Crystal & Space group & System & Theory & Remark & ²⁷Al quadrupolar coupling constant [MHz] & Local spin population from Voronoi analysis [electrons] \\
\hline
wurtzite AlN & P63mc & Ge on Al's site next to Zn on Al's site, charge +1, spin 1/2, about C1 symmetry, nucleus: Al with 4 N at 1.87 to 1.90 Å, 1.9 Å from the atom with the most spin, the lower in isotropic coupling's size of 2 such & DD-PBE0 on HSE06 geometries & - & 5.04 & -0.003 \\
theta-aluminum oxide & C2/m, monoclinic & complex of an interstitial H atom and substitutional N on the O site, charge +1, spin 1/2, on the O site with 3 Al at a mean 1.79 Å, about C1 symmetry, nucleus: Al with 3 O at 1.72 to 1.85 Å and 1 N at 1.82 Å, 1.82 Å from the atom with the most spin & r2SCAN on HSE06 geometries & this charge is never the stable one & 12.9 & 0.003 \\